Relaxed structures from a DFT study of Bi on In's site in InP (F-43m)

They can include metastable forms and reference structures, such as a clean host or a free molecule. Learned potentials proposed many of the starting structures, and made any amorphous part.

A periodic cell (BiIn107P108, charge +1, net moment 1 μB), relaxed in HSE06:
216
Lattice="0 0 17.7201 0 17.7203 0 -17.7203 0 0" pbc="T T T"
Bi -17.718 -0.001 0.001
In -11.8 0 0
In -5.921 0 0
In -8.86 2.957 0
In -2.994 2.993 0.028
In -5.917 5.916 0.002
In 0 5.921 0
In -14.764 8.86 0
In -8.86 8.86 0.001
In -2.957 8.86 0
In -11.803 11.803 0.003
In 0 11.8 0
In -14.726 14.726 0.027
In -8.86 14.764 0
P -10.334 1.478 1.478
P -4.443 1.478 1.478
P -13.277 4.444 1.484
P -7.386 4.433 1.477
P -1.478 4.442 1.478
P -16.242 7.387 1.478
P -10.334 7.387 1.48
P -4.433 7.386 1.477
P -13.288 10.335 1.477
P -7.387 10.334 1.479
P -1.478 10.334 1.478
P -16.242 13.278 1.478
P -10.335 13.288 1.477
P -4.443 13.277 1.484
P -13.278 16.242 1.478
P -7.387 16.242 1.478
P -16.164 1.559 1.557
P -1.558 16.165 1.554
In -8.86 0 2.957
In -2.995 0.028 2.995
In -11.804 2.955 2.955
In -5.918 2.962 2.961
In -0.028 2.996 2.995
In -14.765 5.916 2.956
In -8.86 5.91 2.956
In -2.962 5.918 2.961
In -11.811 8.86 2.956
In -5.909 8.86 2.956
In 0 8.86 2.957
In -14.759 11.803 2.961
In -8.86 11.811 2.956
In -2.955 11.805 2.955
In -17.693 14.727 2.993
In -11.803 14.759 2.961
In -5.916 14.765 2.955
In -14.726 17.693 2.994
P -13.277 1.484 4.443
P -7.386 1.477 4.433
P -1.478 1.478 4.442
P -16.236 4.444 4.444
P -10.335 4.432 4.432
P -4.431 4.431 4.431
P -13.288 7.385 4.432
P -7.384 7.384 4.431
P -1.477 7.386 4.433
P -16.243 10.335 4.432
P -10.336 10.336 4.432
P -4.432 10.335 4.432
P -13.288 13.289 4.432
P -7.385 13.288 4.432
P -1.484 13.278 4.443
P -16.242 16.242 4.442
P -10.335 16.243 4.433
P -4.443 16.236 4.443
In -5.917 0.002 5.917
In 0 0 5.92
In -14.765 2.955 5.916
In -8.86 2.956 5.91
In -2.961 2.961 5.917
In -11.812 5.909 5.908
In -5.909 5.91 5.91
In -0.002 5.917 5.917
In -14.764 8.86 5.909
In -8.86 8.86 5.908
In -2.956 8.86 5.909
In -17.718 11.804 5.917
In -11.811 11.811 5.91
In -5.908 11.812 5.908
In -14.759 14.759 5.917
In -8.86 14.764 5.909
In -2.955 14.765 5.916
In -11.803 17.718 5.917
P -16.242 1.478 7.387
P -10.334 1.479 7.387
P -4.433 1.477 7.386
P -13.288 4.432 7.385
P -7.384 4.431 7.384
P -1.477 4.433 7.386
P -16.241 7.387 7.387
P -10.336 7.384 7.384
P -4.431 7.384 7.384
P -13.289 10.336 7.384
P -7.384 10.336 7.384
P -1.479 10.334 7.386
P -16.243 13.288 7.386
P -10.336 13.289 7.384
P -4.432 13.288 7.385
P -13.288 16.243 7.386
P -7.387 16.241 7.386
P -1.478 16.243 7.386
In -14.764 0 8.86
In -8.86 0 8.86
In -2.957 0 8.86
In -11.811 2.956 8.86
In -5.909 2.956 8.86
In 0 2.957 8.86
In -14.764 5.91 8.86
In -8.86 5.908 8.86
In -2.956 5.909 8.86
In -11.812 8.86 8.86
In -5.908 8.86 8.86
In 0 8.86 8.86
In -14.764 11.811 8.86
In -8.86 11.812 8.86
In -2.956 11.811 8.86
In -11.811 14.764 8.86
In -5.91 14.764 8.86
In 0 14.764 8.86
P -13.288 1.477 10.334
P -7.387 1.48 10.333
P -1.478 1.478 10.333
P -16.243 4.433 10.334
P -10.336 4.431 10.336
P -4.432 4.432 10.335
P -13.289 7.384 10.336
P -7.384 7.384 10.336
P -1.479 7.387 10.334
P -16.241 10.334 10.333
P -10.336 10.336 10.336
P -4.431 10.336 10.336
P -13.288 13.288 10.335
P -7.384 13.289 10.336
P -1.477 13.288 10.334
P -16.242 16.242 10.334
P -10.334 16.241 10.333
P -4.433 16.243 10.334
In -11.803 0.002 11.803
In 0 0 11.799
In -14.759 2.962 11.802
In -8.86 2.956 11.811
In -2.955 2.955 11.804
In -17.718 5.917 11.804
In -11.811 5.91 11.81
In -5.909 5.909 11.812
In -14.764 8.86 11.81
In -8.86 8.86 11.812
In -2.956 8.86 11.811
In -11.812 11.811 11.812
In -5.91 11.811 11.81
In -0.002 11.803 11.803
In -14.765 14.765 11.804
In -8.86 14.764 11.81
In -2.962 14.759 11.802
In -5.917 17.718 11.803
P -16.242 1.478 13.278
P -10.335 1.477 13.287
P -4.443 1.484 13.277
P -13.289 4.432 13.288
P -7.385 4.432 13.288
P -1.484 4.443 13.277
P -16.243 7.386 13.287
P -10.336 7.384 13.289
P -4.432 7.385 13.288
P -13.288 10.335 13.288
P -7.384 10.336 13.289
P -1.477 10.335 13.287
P -16.236 13.276 13.277
P -10.335 13.288 13.288
P -4.432 13.289 13.288
P -13.277 16.236 13.277
P -7.386 16.243 13.287
P -1.478 16.242 13.277
In -14.725 0.027 14.725
In -17.692 2.994 14.726
In -0.028 14.724 14.724
In -2.994 17.692 14.726
In -8.86 0 14.763
In -11.803 2.962 14.759
In -5.916 2.955 14.765
In -14.759 5.918 14.759
In -8.86 5.909 14.764
In -2.955 5.916 14.765
In -11.811 8.86 14.764
In -5.909 8.86 14.764
In 0 8.86 14.763
In -14.765 11.804 14.765
In -8.86 11.811 14.764
In -2.962 11.803 14.759
In -11.804 14.765 14.765
In -5.918 14.758 14.758
P -13.278 1.478 16.242
P -7.387 1.478 16.242
P -1.554 1.553 16.166
P -16.242 4.442 16.242
P -10.335 4.433 16.243
P -4.443 4.443 16.236
P -13.288 7.386 16.243
P -7.387 7.387 16.241
P -1.478 7.387 16.242
P -16.242 10.334 16.242
P -10.334 10.333 16.241
P -4.433 10.335 16.243
P -13.277 13.277 16.236
P -7.386 13.288 16.243
P -1.478 13.278 16.242
P -16.164 16.163 16.161
P -10.334 16.242 16.242
P -4.443 16.242 16.242
In -14.725 2.995 17.693
In -11.803 5.917 17.718
In -5.917 11.803 17.718
In -2.995 14.725 17.692

A periodic cell (BiIn107P108, charge +2), relaxed in HSE06:
216
Lattice="0 0 17.7201 0 17.7203 0 -17.7203 0 0" pbc="T T T"
In -11.788 0 0
In -5.933 0 0
In -8.86 2.959 0
In -5.911 5.911 0.004
In 0 5.933 0
In -14.762 8.86 0
In -8.86 8.86 0.001
In -2.959 8.86 0
In -11.81 11.81 0.004
In 0 11.788 0
In -8.86 14.762 0
In -2.998 2.998 0.054
In -14.723 14.723 0.058
P -16.209 1.507 1.512
P -10.331 1.478 1.479
P -4.452 1.478 1.478
P -13.292 4.427 1.485
P -7.386 4.433 1.476
P -1.478 4.452 1.478
P -16.242 7.388 1.479
P -10.338 7.382 1.477
P -4.433 7.386 1.476
P -13.286 10.333 1.476
P -7.382 10.338 1.477
P -1.478 10.331 1.479
P -16.241 13.266 1.48
P -10.333 13.286 1.476
P -4.427 13.292 1.485
P -13.266 16.241 1.48
P -7.389 16.242 1.479
P -1.507 16.209 1.512
In -8.86 0 2.959
In -2.996 0.055 2.996
In -11.802 2.954 2.954
In -5.925 2.968 2.968
In -0.055 2.996 2.996
In -14.766 5.918 2.954
In -8.861 5.911 2.956
In -2.968 5.925 2.968
In -11.809 8.858 2.957
In -5.911 8.861 2.956
In 0 8.86 2.959
In -14.751 11.793 2.969
In -8.858 11.809 2.957
In -2.954 11.802 2.954
In -17.663 14.723 2.997
In -11.793 14.751 2.969
In -5.918 14.766 2.954
In -14.723 17.663 2.997
P -13.292 1.484 4.428
P -7.386 1.475 4.433
P -16.235 4.427 4.428
P -10.337 4.43 4.431
P -4.433 4.433 4.433
P -13.289 7.383 4.431
P -7.384 7.384 4.43
P -1.475 7.386 4.433
P -16.244 10.333 4.434
P -10.335 10.335 4.431
P -4.43 10.337 4.431
P -13.286 13.286 4.434
P -7.383 13.289 4.431
P -1.484 13.292 4.428
P -10.333 16.244 4.434
P -4.427 16.236 4.428
P -1.478 1.478 4.452
P -16.241 16.241 4.454
In -5.91 0.003 5.91
In 0 0 5.933
In -14.766 2.954 5.918
In -8.861 2.956 5.91
In -2.968 2.968 5.925
In -11.811 5.908 5.909
In -5.912 5.912 5.912
In -0.003 5.91 5.91
In -14.764 8.858 5.911
In -8.86 8.86 5.909
In -2.956 8.861 5.91
In -17.716 11.81 5.911
In -11.807 11.807 5.913
In -5.908 11.812 5.909
In -14.751 14.751 5.927
In -8.858 14.764 5.911
In -2.954 14.766 5.918
In -11.81 17.716 5.911
P -16.242 1.478 7.389
P -10.338 1.477 7.382
P -4.433 1.476 7.386
P -13.29 4.43 7.383
P -7.385 4.431 7.384
P -1.476 4.433 7.386
P -16.243 7.382 7.382
P -10.337 7.383 7.383
P -4.431 7.385 7.384
P -13.289 10.335 7.385
P -7.383 10.337 7.383
P -1.477 10.338 7.382
P -16.244 13.286 7.387
P -10.335 13.289 7.385
P -4.43 13.29 7.384
P -13.286 16.244 7.387
P -7.382 16.243 7.382
P -1.478 16.242 7.389
In -14.762 0 8.86
In -8.86 -0.001 8.86
In -2.959 0 8.86
In -11.81 2.956 8.859
In -5.911 2.956 8.86
In 0 2.959 8.86
In -14.764 5.911 8.859
In -8.86 5.909 8.86
In -2.956 5.911 8.86
In -11.811 8.86 8.86
In -5.909 8.86 8.86
In 0.001 8.86 8.86
In -14.764 11.809 8.862
In -8.86 11.811 8.86
In -2.956 11.81 8.859
In -11.809 14.764 8.862
In -5.911 14.764 8.859
In 0 14.762 8.86
P -13.287 1.475 10.334
P -7.383 1.478 10.337
P -1.479 1.479 10.331
P -16.245 4.433 10.334
P -10.336 4.431 10.335
P -4.432 4.432 10.335
P -13.29 7.384 10.336
P -7.384 7.384 10.336
P -1.478 7.383 10.337
P -16.243 10.338 10.338
P -10.337 10.337 10.337
P -4.431 10.336 10.336
P -13.289 13.289 10.337
P -7.384 13.29 10.336
P -1.475 13.287 10.334
P -16.242 16.242 10.332
P -10.338 16.243 10.338
P -4.433 16.245 10.334
In -11.81 0.003 11.81
In 0 0 11.787
In -14.752 2.968 11.795
In -8.86 2.956 11.809
In -2.955 2.955 11.8
In -17.717 5.911 11.809
In -11.809 5.912 11.808
In -5.909 5.909 11.811
In -14.764 8.861 11.81
In -8.86 8.86 11.811
In -2.956 8.86 11.809
In -11.812 11.812 11.812
In -5.912 11.809 11.808
In -0.003 11.81 11.81
In -14.766 14.766 11.803
In -8.861 14.764 11.81
In -2.968 14.752 11.795
In -5.911 17.717 11.809
P -16.243 1.478 13.268
P -10.335 1.476 13.287
P -4.43 1.487 13.29
P -13.288 4.433 13.287
P -7.385 4.432 13.288
P -1.487 4.43 13.29
P -16.245 7.386 13.287
P -10.336 7.385 13.289
P -4.432 7.385 13.288
P -13.29 10.337 13.29
P -7.385 10.336 13.289
P -1.476 10.335 13.287
P -16.235 13.292 13.293
P -10.337 13.29 13.29
P -4.433 13.288 13.287
P -13.292 16.235 13.293
P -7.386 16.245 13.287
P -1.478 16.243 13.268
In -14.724 0.055 14.724
In -17.666 2.998 14.722
In -0.055 14.724 14.724
In -2.998 17.666 14.722
In -8.86 0 14.761
In -11.795 2.968 14.752
In -5.92 2.955 14.765
In -14.752 5.925 14.752
In -8.86 5.911 14.764
In -2.955 5.92 14.765
In -11.81 8.861 14.764
In -5.911 8.86 14.764
In 0 8.86 14.761
In -14.766 11.802 14.766
In -8.861 11.81 14.765
In -2.968 11.795 14.752
In -11.802 14.766 14.766
In -5.925 14.752 14.752
P -13.268 1.478 16.242
P -7.389 1.479 16.241
P -1.515 1.515 16.205
P -10.335 4.433 16.244
P -4.43 4.43 16.233
P -16.243 4.452 16.242
P -13.287 7.386 16.245
P -7.383 7.383 16.242
P -1.479 7.389 16.241
P -16.242 10.331 16.242
P -10.338 10.338 16.243
P -4.433 10.335 16.244
P -13.292 13.292 16.236
P -7.386 13.287 16.245
P -1.478 13.268 16.242
P -16.209 16.209 16.213
P -10.331 16.242 16.242
P -4.452 16.243 16.242
Bi -0.003 0.003 17.717
In -14.724 2.996 17.665
In -11.81 5.91 17.717
In -5.91 11.81 17.717
In -2.996 14.724 17.665

A periodic cell (BiIn107P108, charge +2), relaxed in HSE06:
216
Lattice="0 0 17.7201 0 17.7203 0 -17.7203 0 0" pbc="T T T"
In -11.788 0 0
In -5.933 0.001 0
In -8.861 2.959 0
In -5.911 5.911 0.004
In 0 5.933 0
In -14.762 8.86 0
In -8.86 8.86 0.001
In -2.959 8.86 0
In -11.81 11.81 0.004
In 0 11.788 0
In -8.86 14.762 0
In -2.998 2.998 0.054
In -14.723 14.723 0.057
P -16.209 1.508 1.512
P -10.331 1.478 1.479
P -4.452 1.478 1.478
P -13.292 4.428 1.485
P -7.386 4.433 1.476
P -1.478 4.452 1.478
P -16.242 7.389 1.478
P -10.338 7.382 1.477
P -4.433 7.386 1.476
P -13.287 10.333 1.476
P -7.382 10.338 1.477
P -1.478 10.331 1.478
P -16.241 13.267 1.479
P -10.334 13.287 1.476
P -4.427 13.292 1.485
P -13.267 16.241 1.479
P -7.389 16.242 1.478
P -1.507 16.209 1.511
In -8.86 0 2.959
In -2.996 0.055 2.996
In -11.802 2.954 2.954
In -5.925 2.968 2.968
In -0.055 2.996 2.996
In -14.766 5.918 2.954
In -8.861 5.911 2.956
In -2.968 5.925 2.968
In -11.809 8.858 2.956
In -5.911 8.861 2.956
In 0 8.86 2.959
In -14.751 11.794 2.969
In -8.858 11.809 2.956
In -2.954 11.802 2.954
In -17.663 14.723 2.997
In -11.794 14.751 2.969
In -5.918 14.767 2.954
In -14.723 17.663 2.997
P -13.292 1.484 4.428
P -7.386 1.476 4.433
P -16.236 4.428 4.428
P -10.337 4.431 4.431
P -4.433 4.433 4.432
P -13.289 7.383 4.431
P -7.384 7.385 4.43
P -1.476 7.386 4.433
P -16.244 10.333 4.434
P -10.335 10.336 4.431
P -4.431 10.337 4.43
P -13.287 13.287 4.434
P -7.383 13.29 4.431
P -1.484 13.292 4.428
P -10.334 16.244 4.434
P -4.427 16.236 4.428
P -1.478 1.478 4.452
P -16.241 16.241 4.454
In -5.91 0.003 5.91
In 0 0 5.933
In -14.767 2.954 5.918
In -8.861 2.956 5.91
In -2.968 2.968 5.925
In -11.812 5.908 5.909
In -5.912 5.912 5.911
In -0.003 5.91 5.91
In -14.764 8.858 5.911
In -8.86 8.86 5.909
In -2.956 8.861 5.91
In -17.716 11.81 5.91
In -11.808 11.808 5.913
In -5.908 11.812 5.908
In -14.751 14.751 5.927
In -8.858 14.764 5.911
In -2.954 14.767 5.918
In -11.81 17.716 5.911
P -16.242 1.478 7.389
P -10.338 1.477 7.382
P -4.433 1.476 7.385
P -13.29 4.431 7.383
P -7.385 4.431 7.384
P -1.476 4.433 7.385
P -16.243 7.382 7.382
P -10.337 7.384 7.383
P -4.431 7.385 7.384
P -13.289 10.336 7.385
P -7.383 10.337 7.383
P -1.477 10.338 7.382
P -16.244 13.287 7.387
P -10.335 13.29 7.385
P -4.43 13.29 7.383
P -13.287 16.244 7.387
P -7.382 16.243 7.382
P -1.478 16.242 7.389
In -14.762 0 8.86
In -8.86 -0.001 8.86
In -2.959 0 8.86
In -11.81 2.956 8.859
In -5.911 2.956 8.86
In 0 2.959 8.86
In -14.764 5.911 8.859
In -8.86 5.909 8.86
In -2.956 5.911 8.86
In -11.811 8.86 8.86
In -5.909 8.861 8.86
In 0.001 8.86 8.86
In -14.764 11.809 8.862
In -8.86 11.811 8.86
In -2.956 11.81 8.859
In -11.809 14.764 8.862
In -5.911 14.764 8.859
In 0 14.762 8.86
P -13.287 1.476 10.334
P -7.383 1.478 10.337
P -1.479 1.479 10.331
P -16.245 4.433 10.334
P -10.336 4.431 10.335
P -4.432 4.432 10.335
P -13.29 7.385 10.336
P -7.384 7.384 10.336
P -1.478 7.383 10.337
P -16.244 10.338 10.338
P -10.337 10.337 10.337
P -4.431 10.337 10.335
P -13.29 13.289 10.337
P -7.384 13.29 10.336
P -1.476 13.288 10.334
P -16.242 16.242 10.332
P -10.338 16.243 10.338
P -4.433 16.245 10.334
In -11.81 0.003 11.81
In 0 0.001 11.787
In -14.752 2.968 11.795
In -8.86 2.956 11.809
In -2.955 2.955 11.8
In -17.717 5.911 11.809
In -11.809 5.912 11.808
In -5.909 5.909 11.811
In -14.764 8.861 11.809
In -8.86 8.861 11.811
In -2.956 8.86 11.809
In -11.812 11.812 11.812
In -5.912 11.809 11.808
In -0.003 11.81 11.81
In -14.766 14.766 11.802
In -8.861 14.764 11.81
In -2.968 14.753 11.795
In -5.911 17.717 11.809
P -16.243 1.479 13.268
P -10.335 1.476 13.287
P -4.43 1.487 13.29
P -13.288 4.433 13.287
P -7.385 4.432 13.288
P -1.487 4.43 13.29
P -16.245 7.386 13.287
P -10.336 7.385 13.289
P -4.432 7.385 13.288
P -13.29 10.337 13.29
P -7.385 10.337 13.289
P -1.476 10.335 13.287
P -16.236 13.292 13.293
P -10.337 13.29 13.29
P -4.433 13.288 13.287
P -13.292 16.236 13.293
P -7.386 16.245 13.287
P -1.478 16.243 13.268
In -14.724 0.055 14.724
In -17.666 2.998 14.722
In -0.055 14.724 14.724
In -2.998 17.666 14.722
In -8.861 0 14.761
In -11.795 2.968 14.752
In -5.92 2.955 14.765
In -14.752 5.925 14.752
In -8.86 5.911 14.764
In -2.955 5.92 14.765
In -11.81 8.861 14.764
In -5.911 8.86 14.764
In 0 8.86 14.761
In -14.767 11.802 14.766
In -8.861 11.81 14.764
In -2.968 11.795 14.752
In -11.802 14.767 14.766
In -5.925 14.753 14.752
P -13.268 1.478 16.242
P -7.39 1.479 16.241
P -1.515 1.515 16.205
P -10.335 4.433 16.244
P -4.43 4.43 16.233
P -16.243 4.452 16.242
P -13.287 7.386 16.244
P -7.383 7.383 16.242
P -1.479 7.389 16.241
P -16.242 10.331 16.242
P -10.338 10.338 16.243
P -4.433 10.335 16.244
P -13.292 13.292 16.236
P -7.386 13.287 16.245
P -1.478 13.268 16.242
P -16.209 16.209 16.212
P -10.331 16.242 16.242
P -4.452 16.243 16.242
Bi -0.002 0.003 17.717
In -14.724 2.996 17.665
In -11.81 5.91 17.717
In -5.91 11.81 17.717
In -2.996 14.725 17.665

A periodic cell (BiIn107P108), relaxed in HSE06:
216
Lattice="0 0 17.7201 0 17.7203 0 -17.7203 0 0" pbc="T T T"
In -11.812 0.001 -0.001
In -5.91 0 0
In -14.726 2.996 -0.001
In -8.861 2.955 0
In -2.989 2.988 0.005
In -11.796 5.925 -0.001
In -5.922 5.922 0.002
In 0 5.91 0
In -14.765 8.861 0
In -8.859 8.86 0
In -2.955 8.861 0
In -11.797 11.797 0.001
In -5.924 11.796 -0.001
In 0 11.812 -0.001
In -2.996 14.726 -0.002
In -8.861 14.765 0
Bi -17.712 17.713 0.007
P -10.337 1.478 1.477
P -4.435 1.478 1.479
P -7.386 4.433 1.478
P -1.478 4.435 1.479
P -13.261 4.46 1.484
P -16.243 7.385 1.478
P -10.329 7.393 1.482
P -4.433 7.386 1.478
P -13.289 10.336 1.478
P -7.392 10.329 1.482
P -1.478 10.337 1.477
P -16.244 13.291 1.476
P -10.336 13.289 1.478
P -4.46 13.261 1.484
P -13.291 16.244 1.476
P -7.385 16.243 1.477
P -16.132 1.601 1.589
P -1.599 16.134 1.587
In -14.731 0.005 2.989
In -8.861 0 2.955
In -2.996 0.002 2.995
In -11.808 2.957 2.957
In -5.912 2.956 2.956
In -0.001 2.997 2.996
In -14.763 5.913 2.957
In -8.86 5.909 2.957
In -2.956 5.912 2.956
In -11.813 8.862 2.956
In -5.909 8.86 2.957
In 0 8.861 2.955
In -14.767 11.813 2.953
In -8.862 11.813 2.956
In -2.957 11.808 2.957
In -0.004 14.732 2.989
In -11.813 14.767 2.953
In -5.913 14.764 2.957
P -7.386 1.478 4.433
P -1.479 1.479 4.433
P -10.334 4.434 4.434
P -4.431 4.431 4.431
P -13.287 7.387 4.434
P -7.383 7.384 4.433
P -1.478 7.386 4.433
P -16.243 10.336 4.431
P -10.337 10.338 4.432
P -4.434 10.334 4.434
P -13.291 13.291 4.429
P -7.387 13.287 4.433
P -16.244 16.244 4.429
P -10.336 16.243 4.431
P -13.263 1.483 4.458
P -16.237 4.46 4.46
P -1.483 13.263 4.457
P -4.46 16.237 4.459
In -11.797 -0.001 5.923
In -5.924 0.002 5.924
In -0.001 0.001 5.908
In -14.764 2.957 5.913
In -8.859 2.957 5.909
In -2.956 2.956 5.911
In -11.812 5.909 5.908
In -5.907 5.908 5.908
In -0.001 5.925 5.925
In -14.764 8.862 5.907
In -8.86 8.861 5.908
In -2.957 8.86 5.909
In -11.814 11.814 5.906
In -5.909 11.812 5.908
In 0.001 11.798 5.923
In -14.767 14.767 5.908
In -8.862 14.764 5.907
In -2.957 14.764 5.913
P -16.243 1.478 7.384
P -10.329 1.482 7.392
P -4.433 1.478 7.386
P -13.286 4.434 7.387
P -7.383 4.432 7.384
P -1.478 4.433 7.386
P -16.239 7.392 7.391
P -10.336 7.385 7.384
P -4.432 7.383 7.384
P -13.288 10.338 7.383
P -7.384 10.336 7.384
P -1.481 10.329 7.391
P -16.243 13.289 7.385
P -10.337 13.288 7.383
P -4.434 13.287 7.386
P -13.289 16.243 7.385
P -7.392 16.239 7.391
P -1.477 16.243 7.384
In -14.765 0 8.86
In -8.859 0 8.861
In -2.955 0 8.86
In -11.812 2.957 8.861
In -5.908 2.956 8.86
In 0 2.955 8.86
In -14.764 5.909 8.86
In -8.86 5.908 8.86
In -2.956 5.908 8.86
In -11.813 8.861 8.86
In -5.908 8.86 8.86
In 0 8.86 8.861
In -14.764 11.813 8.858
In -8.861 11.813 8.86
In -2.957 11.812 8.861
In -11.813 14.764 8.858
In -5.909 14.764 8.86
In 0 14.765 8.86
P -13.287 1.478 10.334
P -7.39 1.481 10.33
P -1.477 1.477 10.336
P -16.243 4.433 10.334
P -10.336 4.432 10.337
P -4.432 4.432 10.335
P -13.288 7.384 10.337
P -7.384 7.384 10.336
P -1.481 7.39 10.331
P -16.239 10.329 10.328
P -10.336 10.336 10.336
P -4.432 10.336 10.337
P -13.287 13.287 10.333
P -7.384 13.288 10.337
P -1.478 13.288 10.334
P -16.243 16.243 10.335
P -10.329 16.239 10.328
P -4.433 16.243 10.334
In -11.796 0.001 11.796
In -5.922 -0.002 11.799
In 0 0 11.81
In -14.765 2.956 11.809
In -8.86 2.957 11.813
In -2.955 2.955 11.809
In -11.813 5.908 11.813
In -5.908 5.908 11.813
In 0.001 5.921 11.799
In -14.764 8.86 11.811
In -8.86 8.86 11.812
In -2.956 8.86 11.812
In -11.812 11.812 11.811
In -5.907 11.813 11.813
In -0.001 11.796 11.795
In -14.763 14.764 11.807
In -8.86 14.764 11.811
In -2.956 14.765 11.809
P -16.241 1.478 13.286
P -10.335 1.478 13.287
P -4.454 1.481 13.266
P -13.29 4.431 13.289
P -7.385 4.433 13.288
P -1.481 4.453 13.267
P -16.243 7.386 13.287
P -10.336 7.383 13.288
P -4.432 7.385 13.288
P -13.286 10.334 13.286
P -7.383 10.336 13.288
P -1.478 10.334 13.287
P -16.236 13.26 13.26
P -10.334 13.286 13.286
P -4.431 13.29 13.289
P -13.261 16.237 13.26
P -7.387 16.243 13.287
P -1.478 16.241 13.286
In -14.725 0.001 14.724
In -17.716 2.988 14.732
In -0.001 14.725 14.723
In -2.989 17.716 14.732
In -8.861 0 14.765
In -11.81 2.956 14.765
In -5.911 2.955 14.765
In -14.765 5.911 14.764
In -8.86 5.908 14.764
In -2.955 5.911 14.765
In -11.812 8.859 14.763
In -5.908 8.86 14.764
In 0 8.861 14.765
In -14.763 11.808 14.763
In -8.86 11.812 14.763
In -2.956 11.81 14.764
In -11.808 14.763 14.763
In -5.912 14.765 14.764
P -1.578 1.577 16.143
P -16.132 16.131 16.119
P -13.288 1.479 16.241
P -7.385 1.477 16.243
P -16.241 4.434 16.242
P -10.335 4.433 16.242
P -4.454 4.454 16.239
P -13.287 7.386 16.242
P -7.39 7.39 16.239
P -1.477 7.384 16.243
P -16.243 10.337 16.243
P -10.329 10.329 16.239
P -4.433 10.334 16.242
P -13.262 13.262 16.237
P -7.386 13.287 16.242
P -1.479 13.288 16.241
P -10.337 16.243 16.242
P -4.435 16.241 16.242
In -14.731 14.731 17.715
